Simulation summary

compound & symmetry & system & theory & EA [eV] \\
\hline
tetragonal LiAlSi(001) slab & P4/nmm, #129 & 6.6 Å thick film & r2SCAN+D3(BJ) & 3.2 \\